Relaxed structures from a DFT study of GaMe3 adsorbed on bare amorphous HfO2

They can include metastable forms and reference structures, such as a clean host or a free molecule. Learned potentials proposed many of the starting structures, and made any amorphous part.

A slab (C3GaH15Hf28O59), relaxed in r2SCAN+rVV10 with the first 49 atoms held:
106
Lattice="11.0452 0 0 -0.3012 10.8186 0 0 0 32" pbc="T T F"
H 3.936 6.808 5
O 4.146 7.473 5.655
H 0.503 1.544 6.021
H 2.618 3.776 6.006
O 1.034 0.885 6.479
O 1.971 3.436 6.627
H 6.892 8.544 6.691
O 1.544 9.102 6.869
O 9.528 8.735 7.066
Hf 3.057 7.979 7.209
H 4.377 10.627 7.22
O 2.018 6.307 7.3
O 4.565 9.685 7.311
O 6.901 8.257 7.61
Hf -0.088 9.996 7.559
O 10.165 4.413 7.75
Hf 2.333 1.742 7.914
O 4.261 1.958 7.916
Hf 1.026 4.792 7.981
H 6.879 6.044 7.958
O 9.872 0.572 8.287
O 6.962 5.309 8.578
O 7.571 2.533 8.751
Hf 8.725 8.243 8.782
O 1.72 0.124 8.932
Hf 5.617 9.168 9.042
O 1.548 3.061 9.13
Hf 8.717 4.309 9.109
O 3.958 7.954 9.117
Hf 5.618 2.347 9.356
O 9.403 6.454 9.389
O 10.53 9.066 9.431
O 5.564 0.263 9.567
Hf 8.797 1.012 9.78
O 7.66 9.826 9.836
O 0.983 5.385 9.872
O 5.046 4.194 9.951
O 6.887 7.56 9.973
O 9.74 2.813 10.215
Hf 6.206 5.764 10.69
O 1.466 8.172 10.661
Hf 0.733 10.249 10.7
Hf -0.152 6.857 10.828
Hf 0.517 3.438 10.92
O 7.726 4.499 10.956
O 4.279 2.079 11.061
O 6.846 1.814 11.203
Hf 3.387 7.977 11.179
O 5.192 9.052 11.168
O 9.953 0.19 11.285
O 4.154 6.132 11.329
O 0.999 1.5 11.377
O 2.819 10.188 11.546
Hf 5.131 0.293 11.645
O 10.304 5.054 11.606
Hf 3.986 3.961 11.731
O 9.42 8.085 11.837
Hf 7.382 8.719 11.751
O 2.013 4.152 12.168
O 6.758 6.891 12.415
Hf 7.426 3.102 12.644
O 5.739 4.426 12.638
O 6.672 10.445 12.573
O 0.469 9.93 12.741
O 0.495 6.825 12.936
Hf 10.755 1.047 13.027
O -0.062 3.133 13.194
O 3.059 8.111 13.26
O 8.757 1.667 13.398
O 4.446 0.289 13.529
O 3.782 2.925 13.539
Hf 10.352 5.138 13.594
O 8.368 4.701 13.696
Hf 10.245 8.564 13.794
Hf 2.297 10.148 13.819
O 7.918 8.666 13.936
Hf 1.919 3.321 14.039
O 1.558 1.263 14.113
O 6.281 2.458 14.198
Hf 7.544 6.52 14.206
Hf 7.659 10.778 14.262
O 3.374 5.259 14.433
Hf 2.027 6.806 14.399
O 9.684 10.449 14.431
O 9.553 6.779 14.638
Hf 5.062 4.158 14.773
O 0.892 4.975 14.847
O 0.99 8.574 14.84
Hf 4.952 1.061 15.328
O 6.228 5.712 15.342
O 6.659 0.138 15.685
H 3.534 7.85 15.746
O 3.114 10.536 15.665
O 4.477 2.834 16.122
H 1.952 7.374 16.645
C 3.012 7.659 16.698
H 0.353 9.922 17.193
H 3.582 6.915 17.251
Ga 2.877 9.593 17.417
H 5.421 9.838 17.966
C 1.065 10.076 18.008
H 1.318 0.306 18.31
H 4.866 0.536 18.284
C 4.491 10.26 18.349
H 0.741 9.474 18.859
H 4.435 10.037 19.417

A slab (C3GaH15Hf28O59), relaxed in r2SCAN+rVV10 with the first 49 atoms held:
106
Lattice="11.0452 0 0 -0.3012 10.8186 0 0 0 32" pbc="T T F"
H 3.936 6.808 5
O 4.146 7.473 5.655
H 0.503 1.544 6.021
H 2.618 3.776 6.006
O 1.034 0.885 6.479
O 1.971 3.436 6.627
H 6.892 8.544 6.691
O 1.544 9.102 6.869
O 9.528 8.735 7.066
Hf 3.057 7.979 7.209
H 4.377 10.627 7.22
O 2.018 6.307 7.3
O 4.565 9.685 7.311
O 6.901 8.257 7.61
Hf -0.088 9.996 7.559
O 10.165 4.413 7.75
Hf 2.333 1.742 7.914
O 4.261 1.958 7.916
Hf 1.026 4.792 7.981
H 6.879 6.044 7.958
O 9.872 0.572 8.287
O 6.962 5.309 8.578
O 7.571 2.533 8.751
Hf 8.725 8.243 8.782
O 1.72 0.124 8.932
Hf 5.617 9.168 9.042
O 1.548 3.061 9.13
Hf 8.717 4.309 9.109
O 3.958 7.954 9.117
Hf 5.618 2.347 9.356
O 9.403 6.454 9.389
O 10.53 9.066 9.431
O 5.564 0.263 9.567
Hf 8.797 1.012 9.78
O 7.66 9.826 9.836
O 0.983 5.385 9.872
O 5.046 4.194 9.951
O 6.887 7.56 9.973
O 9.74 2.813 10.215
Hf 6.206 5.764 10.69
O 1.466 8.172 10.661
Hf 0.733 10.249 10.7
Hf -0.152 6.857 10.828
Hf 0.517 3.438 10.92
O 7.726 4.499 10.956
O 4.279 2.079 11.061
O 6.846 1.814 11.203
Hf 3.387 7.977 11.179
O 5.192 9.052 11.168
O 9.953 0.19 11.285
O 4.154 6.132 11.329
O 0.999 1.5 11.377
O 2.819 10.188 11.545
Hf 5.131 0.293 11.645
O 10.304 5.054 11.606
Hf 3.986 3.961 11.731
O 9.42 8.085 11.837
Hf 7.382 8.719 11.75
O 2.012 4.152 12.168
O 6.758 6.891 12.415
Hf 7.425 3.102 12.644
O 5.739 4.426 12.638
O 6.672 10.445 12.573
O 0.469 9.93 12.741
O 0.495 6.825 12.936
Hf 10.754 1.047 13.027
O -0.062 3.133 13.195
O 3.059 8.111 13.26
O 8.757 1.667 13.398
O 4.447 0.288 13.529
O 3.782 2.925 13.538
Hf 10.352 5.138 13.594
O 8.368 4.701 13.696
Hf 10.245 8.564 13.793
Hf 2.297 10.149 13.819
O 7.918 8.666 13.936
Hf 1.918 3.321 14.04
O 1.558 1.264 14.113
O 6.28 2.458 14.197
Hf 7.544 6.52 14.206
Hf 7.659 10.778 14.262
O 3.373 5.259 14.434
Hf 2.027 6.807 14.399
O 9.684 10.45 14.431
O 9.553 6.779 14.638
Hf 5.061 4.158 14.773
O 0.891 4.976 14.847
O 0.99 8.574 14.84
Hf 4.952 1.062 15.329
O 6.228 5.712 15.342
O 6.659 0.139 15.685
H 3.541 7.844 15.748
O 3.112 10.538 15.665
O 4.476 2.835 16.122
H 1.96 7.367 16.646
C 3.018 7.662 16.701
H 0.353 9.945 17.187
H 3.589 6.923 17.259
Ga 2.873 9.596 17.416
H 5.417 9.861 17.961
C 1.06 10.075 18.009
H 1.317 0.296 18.34
H 4.848 0.551 18.285
C 4.484 10.274 18.346
H 0.727 9.452 18.843
H 4.431 10.047 19.413

A slab (C3GaH15Hf28O59), relaxed in r2SCAN+rVV10 with the first 49 atoms held:
106
Lattice="11.0452 0 0 -0.3012 10.8186 0 0 0 32" pbc="T T F"
H 3.936 6.808 5
O 4.146 7.473 5.655
H 0.503 1.544 6.021
H 2.618 3.776 6.006
O 1.034 0.885 6.479
O 1.971 3.436 6.627
H 6.892 8.544 6.691
O 1.544 9.102 6.869
O 9.528 8.735 7.066
Hf 3.057 7.979 7.209
H 4.377 10.627 7.22
O 2.018 6.307 7.3
O 4.565 9.685 7.311
O 6.901 8.257 7.61
Hf -0.088 9.996 7.559
O 10.165 4.413 7.75
Hf 2.333 1.742 7.914
O 4.261 1.958 7.916
Hf 1.026 4.792 7.981
H 6.879 6.044 7.958
O 9.872 0.572 8.287
O 6.962 5.309 8.578
O 7.571 2.533 8.751
Hf 8.725 8.243 8.782
O 1.72 0.124 8.932
Hf 5.617 9.168 9.042
O 1.548 3.061 9.13
Hf 8.717 4.309 9.109
O 3.958 7.954 9.117
Hf 5.618 2.347 9.356
O 9.403 6.454 9.389
O 10.53 9.066 9.431
O 5.564 0.263 9.567
Hf 8.797 1.012 9.78
O 7.66 9.826 9.836
O 0.983 5.385 9.872
O 5.046 4.194 9.951
O 6.887 7.56 9.973
O 9.74 2.813 10.215
Hf 6.206 5.764 10.69
O 1.466 8.172 10.661
Hf 0.733 10.249 10.7
Hf -0.152 6.857 10.828
Hf 0.517 3.438 10.92
O 7.726 4.499 10.956
O 4.279 2.079 11.061
O 6.846 1.814 11.203
Hf 3.387 7.977 11.179
O 5.192 9.052 11.168
O 9.971 0.186 11.283
O 4.152 6.13 11.337
O 1.015 1.503 11.38
O 2.829 10.181 11.507
Hf 5.108 0.288 11.635
O 10.281 5.048 11.588
Hf 3.961 3.959 11.711
O 9.431 8.089 11.82
Hf 7.374 8.715 11.761
O 1.991 4.199 12.18
O 6.759 6.89 12.465
O 5.703 4.398 12.636
O 6.656 10.455 12.575
Hf 7.389 3.105 12.654
O 0.484 9.91 12.773
O 0.473 6.814 12.891
Hf 10.771 1.047 13.025
O -0.076 3.131 13.173
O 3.048 8.11 13.265
O 8.769 1.687 13.38
O 4.431 0.281 13.523
O 3.733 2.931 13.51
Hf 10.273 5.112 13.57
O 8.314 4.705 13.73
Hf 10.211 8.574 13.771
O 7.962 8.728 13.868
Hf 2.32 10.145 13.892
Hf 1.884 3.336 14.049
O 1.541 1.275 14.128
Hf 7.963 0.012 14.232
O 6.267 2.379 14.193
Hf 7.494 6.562 14.312
Hf 1.933 6.783 14.288
O 9.676 10.469 14.424
O 3.308 5.243 14.56
O 9.528 6.785 14.596
Hf 5.006 4.092 14.77
O 0.811 4.977 14.825
O 0.982 8.441 14.915
O 6.214 5.55 15.333
Hf 4.879 0.997 15.357
O 6.652 0.075 15.72
O 3.088 10.543 15.672
H 6.297 8.12 15.836
O 4.411 2.766 16.118
H 8.061 7.968 16.325
C 7.024 8.086 16.659
H 9.307 10.697 17.084
H 6.754 7.266 17.321
Ga 6.852 9.926 17.487
C 8.86 0.02 17.87
H 8.705 1.094 18.005
H 4.322 9.84 18.024
H 5.315 0.572 18.534
C 5.197 10.311 18.477
H 9.003 10.458 18.793
H 5.265 9.96 19.509
